Calculated properties

[r2SCAN+rVV10] non-crystalline Si3N4 with surface concentrations [NH2] = 4.3 nm⁻² and [NH] = 4.3 nm⁻², etch step (*N)SiF3 + HF(g) → *NH + SiF4(g) (HF breaking the last Si-N back bond, with a neighbouring group of the surface as the proton's relay; once the site has reacted with 2 HF), Si site, reactant r(Si-F) = 1.58, 1.58, 1.58 Å and r(Si-N) = 1.67 Å, rupture of the 1.67 Å bond, A_cell = 1.16 nm² (remark: its edge-sharing tetrahedra may be unusually reactive; one patch of a glass that a learned potential made; one site of one small amorphous model; the surface is metastable, as it has a lower form): E_HOMO of the reacted slab (E_vac = 0, any gas product removed) = -4.49 eV, position of the slab's lowest empty electronic level after the step and loss of any gaseous product (vacuum level set to zero) = -0.84 eV, Δμ⊥ per cell (outward positive, post-step minus pre-step surface, any gas product gone) = 0.41 e Å
[LAK on r2SCAN geometries] In-Ga-Zn oxide (amorphous, 4:1:1 metal atomic ratio), O atom (bonded to 2 In and 1 Ga; 3.95 Å from the defect) at an O vacancy with one H 4.1 Å away (charge -1; as H on metal; the missing O was bonded to 3 In and 1 Ga; the metals nearest to the vacant site are In at 1.6 Å, In at 1.7 Å, In at 2.5 Å, In at 3.3 Å and In at 3.4 Å) (remark: such values missed their lab check; a learned potential made the glass; it may ionize in a larger cell; metals trap two of the electrons, and in HSE06 such forms are almost never as stable as charge +1): ¹⁷O quadrupole coupling constant (C_Q) = 3.98 MHz